At the TASK level, an O vacancy close to the interface between SiO2 and 4H-SiC(11-20) (interface 2, depth 4.0 Å into a-SiO2, 2 silicon neighbors) (remark: one site in one model; a metastable level in HSE06; not converged with the cell's size; the same calculation in HSE06 missed its lab check) shows an ε(+2/+1) − E_VBM, 4H-SiC of 0.74 eV.